Computed values

Q: What does DFT-PBEsol give for BiNi4In4Sb3 (space group P-43m)?
A: The E_form is -0.14 eV per atom.

Task: estimate the DFT-PBEsol result for ordered Sc0.5In0.25Ga0.25N (space group Cmmm) (+2.4% biaxial strain parallel to (100)).
Answer: volume 11.5 Å3/atom

Task: estimate the vdW-DF-C09 result for GaAuLaCa (space group F-43m).
Answer: E_form -0.67 eV per atom

Q: What does DFT-PBEsol give for ordered Cs0.5Rb0.5BrF (space group I4mm) (P = 4 GPa) (remark: without LO-TO splitting)?
A: The ω_max(Γ) is 319 1/cm.

Q: What does PET-MAD-S 1.6 (machine-learned potential) give for ordered Zn0.75Hg0.25S0.75Te0.25 (space group Pmm2)?
A: The bulk modulus B is 63 GPa.

Q: What does DFT-r2SCAN give for TaW5 (space group Cmmm) (at 1.5 GPa)?
A: The volume is 16.1 Å3/atom.

Task: estimate the DFT-HSE06 result for In3TeSeS (space group P3m1) (remark: doubtful: it includes the strain energy of another functional's geometry).
Answer: E_form -0.38 eV per atom

Task: estimate the DFT (LDA) result for Na2SiP2 (space group Ibam).
Answer: calculated smallest direct gap 1.155 eV

Task: estimate the DFT-HSE06 result for ordered In1.5Ga0.5S2Te (space group Cm).
Answer: volume 30.0 Å3/atom

Q: What does LAK give for Al6IrLa (space group P4/mmm) (remark: doubtful: it includes the strain energy of another functional's geometry)?
A: The E_form is -0.63 eV per atom.

Task: estimate the r2SCAN+rVV10 result for InY2Si (space group Amm2) (remark: doubtful: it includes the strain energy of another functional's geometry).
Answer: E_form -0.75 eV per atom

Q: What does r2SCAN0 give for ZrBi2CaO6 (space group R3) (P = 3 GPa)?
A: The calculated energy band gap is 5.26 eV.